compound & case & functional & remark & lower limit of the base-10 logarithm of the rate of uptake on oxidised TiN relative to that on SiO$_2$ at 150 °C & lower limit of the base-10 logarithm of the rate of uptake on oxidised TiN relative to that on SiO$_2$ at 250 °C & upper limit of the base-10 logarithm of the uptake rate on oxidised TiN relative to SiO$_2$ at 150 °C & upper limit of the base-10 logarithm of the uptake rate on oxidised TiN relative to SiO$_2$ at 250 °C \\
\hline
TiN(111) having a complete layer of O at the next N positions with H on one O in three, as against amorphous SiO$_2$ with 4.1 OH/nm² & initial uptake of tricarbonyl(trimethylenemethane)ruthenium after the inhibitor (dimethylamino)trimethylsilane (100 Pa; a full layer wherever it stays), partial pressure of the precursor: 10 Pa & transition-state theory on rev-vdW-DF2//r2SCAN+rVV10 (no better than guessing on published processes) & this method missed its lab check on sticking probabilities; first steps on ideal surfaces, not a film's selectivity; one patch of a glass that a learned potential made; the limits are for a further step that takes 1 s or no time; the reference surface relaxed to a lower form; the slab has a lower form; this approach missed its lab check on selectivity; uptake on SiO2 is rough; uptake on oxidised TiN is rough & 20.5 & 16.4 & 25.7 & 21.9 \\